r2SCAN+rVV10 gives a surface O atom (bonded to 3 La, and to B of the adsorbate; 0.8 Å below the adsorbate-free surface's top heavy atom) beside reacted B2H6 (rearranged) on hydroxylated hexagonal La$_{2}$O$_{3}$(0001) (10.0 OH/nm²) (coverage = 0.83/nm2) (remark: one of several forms of this termination; the surface is metastable, as it has a lower form; other products may be lower) a distance from O to its nearest bonded La neighbour of 2.46 Å, a longest O-La bond distance of 2.66 Å and an O(surface)-B(adsorbate) bond distance of 1.40 Å.